Computed values

Crystal & Symmetry & Case & Method & Remark & Result \\
\hline
monoclinic AlIn$_{2}$GaTeSeS$_{2}$ & #6 & - & AM05 & - & conduction-band effective mass 0.34 mₑ \\
RuAl3 & P42/mnm & - & DFT (PBEsol) & - & average volume per atom 17.2 Å^3/atom \\
rhombohedral Cd$_{2}$Zn$_{5}$S$_{5}$Se$_{2}$ & #160 & neutral Zn vacancy (VZn) (site 1 of 5), 42-site supercell & r2SCAN meta-GGA & - & average nearest-neighbor outward relaxation at the defect site 0.015 Å; greatest distance moved by any host atom 0.218 Å \\
orthorhombic KCd$_{2}$F$_{5}$ & #71 & - & DFT (PBEsol) & - & conduction-band effective mass 0.46 mₑ \\
orthorhombic Hf$_{2}$Ta$_{4}$Si$_{3}$Ge & #38 & - & DFT (PBEsol) & - & calculated E$_{g}$ 0.00 eV \\
orthorhombic WCo$_{5}$Pt$_{6}$ & #65 & (010)-oriented surface, 5.7 Å thick film & r2SCAN+rVV10 & - & density of states N(E) averaged over approximately E$_{F}$ ± 0.2 eV 0.749 states/eV per atom; spin polarization near the Fermi level -48.39 %; max. atomic spin moment m$_{s}$ 2.159 Bohr magnetons \\
tetragonal ordered Hf$_{0.8}$Zr$_{0.2}$C & #87 & (110)-oriented surface, 20.7 Å thick film & DFT (PBEsol) & - & density of states N(E) averaged over approximately E$_{F}$ ± 0.2 eV 0.131 states/eV per atom \\
monoclinic Bi$_{2}$S$_{3}$O$_{12}$ & #15 & Sb at the Bi position (SbBi), substitution level 1/4 & evGW0@PBEsol & - & calculated largest gap near E$_{F}$ 6.663 eV; calculated gap between the highest occupied and lowest unoccupied levels 6.663 eV \\
cubic Ca$_{2}$ScSbO$_{6}$ & #225 & - & revTPSS & - & enthalpy of formation -2.66 eV per atom \\
monoclinic Y$_{2}$Sc$_{4}$InN$_{7}$ & #12 & neutral N vacancy (VN) (next to 5 Sc and 1 Y), 42 atoms per supercell, pure elements as reference & BEEF-vdW & doubtful: it includes the strain energy of another functional's geometry & defect formation enthalpy ΔH$_{f}$ 3.45 eV \\
RbTaSBr4 & C2 & - & HSE06+D3(BJ) & - & calculated largest gap near E$_{F}$ 2.980 eV; calculated gap between the highest occupied and lowest unoccupied levels 2.980 eV \\
monoclinic KNO$_{2}$ & #14 & (001)-oriented surface, 6.7 Å thick film & DFT-LDA & doubtful: it includes the strain energy of another functional's geometry & E$_{surf}$ 0.17 J m-2 \\